Calculated properties

crystal, space group, functional, V/N [Å³ per atom]
InSrO6I, "P312, No. 149", r²SCAN+D3(BJ)-ATM, 14.7
Au2Cu3, R-3m, PBEsol, 14.6
B2 AlPt, "Pm-3m, No. 221", HSE06, 14.4
ordered Ba0.5Sr0.25Ca0.25, "Cmmm, No. 65", LDA, 48.0